We ran DFT (r2SCAN) on nickel monoboride (NiB) (Pnma) and found that its electronic density of states near the Fermi level (within about 0.4 eV) is 0.377 states/eV per atom.